DFT results

PBE predicts that Rb2KScH6 (space group Fm-3m) has a bulk modulus of 19 GPa.
PBEsol gives a (001)-oriented trirutile CoO6Ta2 surface (9.0 Å slab) a net moment of 0.33 μB per atom.